DFT results

monoclinic HfO2 (P21/c, No. 14), Y-on-Hf substitution next to a Zr-on-Hf substitution, charge +1, spin 1, about C1 symmetry, nucleus: Zr with 7 O at 2.00 to 2.27 Å, part of the defect, 3.65 Å from the atom with the most spin by DFT-HSE06 (remark: the sign means little, as η is near 1) => ⁹¹Zr nuclear quadrupole coupling constant (NQCC) -27.6 MHz, quadrupolar asymmetry parameter ηQ 0.97
ordered Hf0.5Zr0.5O2 (Pc, No. 7), Ga-on-Hf substitution next to a W-on-Hf substitution, polar orthorhombic phase, Hf and Zr in alternate (001) planes, charge 0, spin 1/2, about C1 symmetry, nucleus: Zr with 7 O at 2.02 to 2.32 Å, 3.46 Å from the atom with the most spin by DD-PBE0 on HSE06 geometries (remark: not checked against measurements; the sign means little, as η is near 1) => ⁹¹Zr nuclear quadrupole coupling constant (NQCC) 25.2 MHz
monoclinic ZrO2 (P21/c, No. 14), Mo-on-Zr substitution, charge 0, spin 1, about C1 symmetry, nucleus: Zr with 7 O at 2.05 to 2.28 Å, 3.43 Å from the atom with the most spin by DD-PBE0 on HSE06 geometries (remark: not checked against measurements) => ⁹¹Zr nuclear quadrupole coupling constant (NQCC) -21.3 MHz
tetragonal ZrSiO4 (I41/amd, No. 141), F-on-O substitution next to a vacancy on the O sublattice, charge 0, spin 1/2, about Cs symmetry, nucleus: Zr with 6 O at 2.11 to 2.27 Å and 1 F at 2.28 Å, 3.07 Å from the atom with the most spin by DD-PBE0 on HSE06 geometries (remark: not checked against measurements; this charge is never the stable one) => ⁹¹Zr nuclear quadrupole coupling constant (NQCC) -30.8 MHz